DFT results

Task: estimate the r2SCAN result for an O atom (neighbours Ga at 1.87 Å (which has 3 O), In at 2.04 Å (5 O), In at 2.27 Å (5 O), Zn at 2.31 Å (4 O); 2.82 Å from the defect) at an O vacancy holding one H (charge 0; as H on metal; the missing O was bonded to 3 In and 1 Zn; nearest metals Zn at 1.8 Å, In at 2.2 Å, In at 2.4 Å, In at 2.6 Å and Zn at 3.0 Å) in amorphous InGaZnO4 (remark: a learned potential made the glass; it may ionize in a larger cell; this form is never the stable one in HSE06).
Answer: l = 0 component of the spin population in the atom's PAW augmentation sphere 0.009 electrons and α minus β p-electron population in the atom's PAW sphere 0.067 electrons

Task: estimate the LAK on r²SCAN geometries result for an O atom (neighbours In at 2.12 Å (which has 4 O), In at 2.21 Å (6 O), In at 2.26 Å (5 O), In at 2.27 Å (6 O); 2.71 Å from the defect) at an O vacancy holding one H (charge 0; as H on metal; the missing O was bonded to 3 In; nearest metals In at 2.0 Å, In at 2.1 Å, In at 2.1 Å, Ga at 3.5 Å and In at 3.8 Å) in amorphous In-Ga-Zn oxide (In:Ga:Zn = 3:1:1) (remark: a learned potential made the glass; it may ionize in a larger cell; this form is never the stable one in HSE06).
Answer: l = 0 component of the spin population in the atom's PAW augmentation sphere 0.007 electrons and α minus β p-electron population in the atom's PAW sphere 0.052 electrons

Q: What does LAK on r²SCAN geometries give for an H atom (neighbours Zn at 1.75 Å (which has 2 O), Zn at 1.87 Å (3 O); nearest O at 2.94 and 3.02 Å) at an O vacancy holding one H (charge 0; as H on metal; the missing O was bonded to 1 In and 3 Zn; nearest metals Zn at 1.7 Å, Zn at 2.0 Å, Zn at 2.2 Å, In at 2.7 Å and Zn at 3.2 Å) in amorphous In-Zn mixed oxide with a molar In-to-Zn ratio of 1:5 (remark: a learned potential made the glass)?
A: The l = 0 component of the spin population in the atom's PAW augmentation sphere is 0.030 electrons.

Q: What does r2SCAN give for an O atom (neighbours Zn at 1.85 Å (which has 3 O), Zn at 1.92 Å (4 O), In at 2.09 Å (5 O); 2.56 Å from the defect) at an O vacancy with one H 3.0 Å away (charge 0; as H on metal; the missing O was bonded to 2 In and 2 Zn; the metals nearest to the vacant site are In at 1.8 Å, Zn at 2.1 Å, Zn at 2.1 Å, Zn at 2.5 Å and Zn at 3.4 Å) in amorphous indium gallium zinc oxide with an atomic ratio of In:Ga:Zn = 2:1:3 (remark: a learned potential made the glass; the structure isn't a minimum in HSE06; this form is never the stable one in HSE06)?
A: The l = 0 component of the spin population in the atom's PAW augmentation sphere is 0.005 electrons and the α minus β p-electron population in the atom's PAW sphere is 0.040 electrons.

Q: What does r2SCAN give for a Ga atom (neighbours O at 1.86, 1.87 and 1.87 Å; nearest metal Ga at 2.75 Å; 1.97 Å from the defect) with the most spin in its sphere at an O vacancy holding one H (charge 0; as H on metal; the missing O was bonded to 3 Ga; nearest metals Ga at 1.7 Å, Ga at 2.0 Å, Ga at 2.0 Å, Zn at 3.5 Å and Ga at 3.5 Å) in amorphous Ga-Zn mixed oxide with a molar Ga-to-Zn ratio of 2:1 (remark: a learned potential made the glass; this form is never the stable one in HSE06)?
A: The l = 0 component of the spin population in the atom's PAW augmentation sphere is 0.111 electrons, the α minus β p-electron population in the atom's PAW sphere is 0.096 electrons and the d component of the site-projected spin magnetisation (PAW sphere) is 0.005 electrons.

Task: estimate the LAK on r²SCAN geometries result for a Ga atom (neighbours O at 1.81, 1.81, 1.82 and 1.96 Å; nearest metal Ga at 3.10 Å; 3.5 Å from the defect) at an O vacancy with one H 3.0 Å away (charge 0; as H on metal; the missing O was bonded to 3 Ga; the metals nearest to the vacant site are Ga at 1.6 Å, Ga at 1.8 Å, Ga at 2.2 Å, Ga at 3.5 Å and Ga at 3.5 Å) in amorphous In-Ga mixed oxide with a molar In-to-Ga ratio of 1:5 (remark: a learned potential made the glass; this form is never the stable one in HSE06).
Answer: l = 0 component of the spin population in the atom's PAW augmentation sphere 0.003 electrons, α minus β p-electron population in the atom's PAW sphere 0.005 electrons and d component of the site-projected spin magnetisation (PAW sphere) 0.001 electrons

Task: estimate the LAK on r²SCAN geometries result for a Zn atom (neighbours O at 2.00, 2.01 and 2.04 Å; H at 1.69 Å; nearest metal Zn at 2.85 Å; 1.69 Å from the defect) at an O vacancy holding one H (charge 0; as H on metal; the missing O was bonded to 1 Ga and 3 Zn; nearest metals Zn at 1.6 Å, Ga at 1.8 Å, Zn at 2.2 Å, Zn at 2.7 Å and Zn at 3.5 Å) in amorphous indium gallium zinc oxide with an atomic ratio of In:Ga:Zn = 1:3:6 (remark: a learned potential made the glass; this form is never the stable one in HSE06).
Answer: l = 0 component of the spin population in the atom's PAW augmentation sphere 0.004 electrons, α minus β p-electron population in the atom's PAW sphere 0.004 electrons and d component of the site-projected spin magnetisation (PAW sphere) 0.008 electrons

Q: What does r2SCAN give for an H atom (neighbours Ga at 1.90 Å (which has 4 O), Zn at 2.02 Å (4 O), In at 2.05 Å (3 O); nearest O at 2.50 and 2.64 Å) at an O vacancy holding one H (charge 0; as H on metal; the missing O was bonded to 1 In, 1 Ga and 2 Zn; nearest metals In at 1.6 Å, Zn at 2.3 Å, Zn at 2.4 Å, Ga at 2.4 Å and Ga at 3.5 Å) in amorphous In-Ga-Zn oxide (In:Ga:Zn = 1:1:2) (remark: a learned potential made the glass; this form is never the stable one in HSE06)?
A: The l = 0 component of the spin population in the atom's PAW augmentation sphere is 0.056 electrons.

Q: What does r2SCAN give for an O atom (neighbours Ga at 1.85 Å (which has 3 O), Zn at 1.97 Å (4 O), Zn at 2.02 Å (4 O), Zn at 2.26 Å (5 O); 2.92 Å from the defect) at an O vacancy with one H 3.4 Å away (charge 0; as H on metal; the missing O was bonded to 1 Ga and 3 Zn; the metals nearest to the vacant site are Ga at 1.6 Å, Zn at 1.9 Å, Zn at 2.4 Å, Zn at 2.5 Å and Zn at 3.3 Å) in amorphous Ga-Zn mixed oxide with a molar Ga-to-Zn ratio of 1:5 (remark: a learned potential made the glass; the structure isn't a minimum in HSE06; this form is never the stable one in HSE06)?
A: The l = 0 component of the spin population in the atom's PAW augmentation sphere is 0.003 electrons and the α minus β p-electron population in the atom's PAW sphere is 0.075 electrons.

Q: What does r2SCAN give for an O atom (neighbours Ga at 1.83 Å (which has 3 O), Zn at 1.99 Å (4 O), In at 2.18 Å (6 O); 3.35 Å from the defect) at an O vacancy with one H 3.2 Å away (charge 0; as H on metal; the missing O was bonded to 2 Ga and 1 Zn; the metals nearest to the vacant site are Ga at 1.8 Å, In at 1.9 Å, Zn at 1.9 Å, Ga at 3.2 Å and Ga at 3.3 Å) in amorphous In-Ga-Zn oxide (In:Ga:Zn = 2:1:1) (remark: a learned potential made the glass; this form is never the stable one in HSE06)?
A: The l = 0 component of the spin population in the atom's PAW augmentation sphere is 0.005 electrons and the α minus β p-electron population in the atom's PAW sphere is 0.062 electrons.

Q: What does HSE06 on r²SCAN geometries give for an In atom (neighbours O at 2.09, 2.11, 2.21, 2.23, 2.30 and 2.42 Å; nearest metal In at 3.06 Å; 4.39 Å from the defect) at an O vacancy holding one H (charge 0; as H on metal; the missing O was bonded to 4 In; nearest metals In at 2.4 Å, In at 2.5 Å, In at 2.5 Å, In at 2.5 Å and In at 2.6 Å) in am-In2O3 (remark: a learned potential made the glass; it may ionize in a larger cell; this form is never the stable one in HSE06)?
A: The l = 0 component of the spin population in the atom's PAW augmentation sphere is 0.003 electrons, the α minus β p-electron population in the atom's PAW sphere is 0.002 electrons and the d component of the site-projected spin magnetisation (PAW sphere) is 0.001 electrons.

Q: What does LAK on r²SCAN geometries give for an In atom (neighbours O at 2.12, 2.15, 2.17, 2.21 and 2.38 Å; H at 2.08 Å; nearest metal Ga at 2.92 Å; 2.08 Å from the defect) at an O vacancy with one H 3.3 Å away (charge 0; as H on metal; the missing O was bonded to 2 In, 1 Ga and 1 Zn; the metals nearest to the vacant site are In at 1.9 Å, In at 2.0 Å, In at 2.6 Å, In at 2.8 Å and Ga at 3.4 Å) in amorphous In-Ga-Zn oxide (In:Ga:Zn = 2:3:1) (remark: a learned potential made the glass; this form is never the stable one in HSE06)?
A: The l = 0 component of the spin population in the atom's PAW augmentation sphere is 0.001 electrons, the α minus β p-electron population in the atom's PAW sphere is 0.000 electrons and the d component of the site-projected spin magnetisation (PAW sphere) is 0.000 electrons.

Task: estimate the LAK on r²SCAN geometries result for an O atom (neighbours Ga at 1.84 Å (which has 4 O), Zn at 1.97 Å (4 O), In at 2.19 Å (5 O); 3.22 Å from the defect) at an O vacancy holding one H (charge 0; as H on metal; the missing O was bonded to 2 In and 2 Zn; nearest metals In at 1.9 Å, Zn at 2.2 Å, In at 2.3 Å, Zn at 2.3 Å and In at 3.3 Å) in amorphous indium gallium zinc oxide with an atomic ratio of In:Ga:Zn = 4:2:3 (remark: a learned potential made the glass; this form is never the stable one in HSE06).
Answer: l = 0 component of the spin population in the atom's PAW augmentation sphere 0.009 electrons and α minus β p-electron population in the atom's PAW sphere 0.073 electrons

Task: estimate the HSE06 on r²SCAN geometries result for an H atom (neighbours Ga at 1.66 Å (which has 3 O), Ga at 1.84 Å (4 O); nearest O at 2.69 and 2.72 Å) at an O vacancy holding one H (charge 0; as H on metal; the missing O was bonded to 1 In and 2 Ga; nearest metals Ga at 1.7 Å, Ga at 2.1 Å, In at 3.0 Å, Ga at 3.2 Å and Ga at 3.3 Å) in amorphous In-Ga-Zn oxide (In:Ga:Zn = 1:4:1) (remark: a learned potential made the glass; it may ionize in a larger cell; this form is never the stable one in HSE06).
Answer: l = 0 component of the spin population in the atom's PAW augmentation sphere 0.002 electrons

Q: What does HSE06 on r²SCAN geometries give for an O atom (neighbours Ga at 1.88 Å (which has 4 O), Ga at 1.99 Å (4 O), In at 2.21 Å (4 O); 5.85 Å from the defect) at an O vacancy holding one H (charge 0; as H on metal; the missing O was bonded to 4 In; nearest metals In at 2.0 Å, In at 2.3 Å, In at 2.4 Å, Ga at 3.4 Å and Ga at 3.6 Å) in amorphous In-Ga mixed oxide with a molar In-to-Ga ratio of 1:2 (remark: a learned potential made the glass; it may ionize in a larger cell; this form is never the stable one in HSE06)?
A: The l = 0 component of the spin population in the atom's PAW augmentation sphere is 0.013 electrons and the α minus β p-electron population in the atom's PAW sphere is 0.017 electrons.

Q: What does LAK on r²SCAN geometries give for an O atom (neighbours Ga at 1.84 Å (which has 4 O), Ga at 1.84 Å (3 O), Ga at 2.06 Å (6 O); 3.72 Å from the defect) at an O vacancy holding one H (charge 0; as H on metal; the missing O was bonded to 1 In and 2 Ga; nearest metals Ga at 2.0 Å, Ga at 2.3 Å, In at 2.4 Å, In at 2.7 Å and In at 3.5 Å) in amorphous In-Ga mixed oxide with a molar In-to-Ga ratio of 1:1 (remark: a learned potential made the glass; this form is never the stable one in HSE06)?
A: The l = 0 component of the spin population in the atom's PAW augmentation sphere is 0.005 electrons and the α minus β p-electron population in the atom's PAW sphere is 0.079 electrons.

Task: estimate the HSE06 on r²SCAN geometries result for an H atom (neighbours Ga at 1.61 Å (which has 3 O); nearest O at 2.68 and 2.79 Å) at an O vacancy holding one H (charge 0; as H on metal; the missing O was bonded to 2 In and 1 Ga; nearest metals Ga at 2.1 Å, In at 2.4 Å, In at 2.8 Å, In at 3.2 Å and In at 3.5 Å) in amorphous indium gallium zinc oxide with an atomic ratio of In:Ga:Zn = 10:1:1 (remark: a learned potential made the glass; it may ionize in a larger cell; this form is never the stable one in HSE06).
Answer: l = 0 component of the spin population in the atom's PAW augmentation sphere 0.007 electrons